Computed values

MoGeSi (space group No. 107) (-1% isotropic strain within the (001) plane) was studied in r²SCAN, where its density of states within about 0.2 eV of the Fermi energy equals 0.093 states/eV per atom. Within GGA-PBEsol, K3Rb2Cl5 (space group No. 12) (+1% isotropic strain within the (001) plane) is found to have an E_strain of 0.169 meV/atom and an avg. in-plane stress (+ = tension) of 0.341 GPa. BiAgCs2IBr5 (space group No. 107) (under 2 GPa pressure) was studied in GGA-PBE, where its volume per atom equals 36.5 Å³ per atom. hexagonal GeSb4Te7 (space group P-3m1) (-2.4% biaxial strain in the (0001) plane) was studied in rVV10 (remark: doubtful: the gap is so narrow that the bands may be inverted), where its electron effective mass equals 0.14 m_e.